First-principles data

Sn3Se2Te [I4/mmm] was studied in GGA-PBE (remark: without LO-TO splitting), where its highest-frequency Γ mode without LO–TO splitting equals 103 1/cm.

Within MEAM (force field), FeCoNi2 [C2/m] (remark: without LO-TO splitting) is found to have a highest-frequency Γ mode without LO–TO splitting of 303 1/cm.